Calculated properties

Crystal & Symmetry & Theory & Bader charge of Au [e] \\
\hline
Ba$_{2}$AuAs & Cmcm & DFT-r2SCAN & -0.76 \\
Ba$_{2}$AuSb & Fm$\bar{3}$m & DFT-r2SCAN & -1.00 \\
Ba$_{2}$AuGe$_{3}$ & Fmmm & DFT-r2SCAN & -0.90 \\
K2AuSb & Cmcm & DFT-r2SCAN & -0.71 \\
HfAuGa & P$\bar{6}$m2 & DFT-r2SCAN & -1.37 \\
BaAuAs & P6$_{3}$/mmc & DFT-r2SCAN & -0.63 \\
KAuTe & P6$_{3}$/mmc & DFT-r2SCAN & -0.44 \\
BaSrAuBi & F$\bar{4}$3m & DFT-r2SCAN & -1.10 \\